DFT results

When tetragonal C2 Ga1 Sc2 [I4/mmm, no. 139] is calculated with GGA-PBEsol, the cell volume per atom is 13.4 Å3/atom.
When B3 aluminium arsenide (uniaxial [111] strain of +0.5%) is calculated with PBEsol+D3(BJ)+SOC, the theoretical band gap is 1.21 eV. As measured, unstrained AlAs (cubic, F-43m) has a band gap of 2.16 eV (indirect).